Crystal; System; Functional; Remark; Mean Cl-Hf ICOHP (added Cl bonded to 1 Hf) [eV]; Mean Cl-Hf bond order ICOBI (added Cl bonded to 1 Hf)
HCl-treated amorphous HfO2 (bare before treatment, 10.0 HCl/nm² adsorbed); surface unit cell of 1.20 nm²; r2SCAN+rVV10; "a rebuilt layer, which a real surface needn't reach; from a provisional projection; one patch of a glass that a learned potential made"; -4.96; 0.83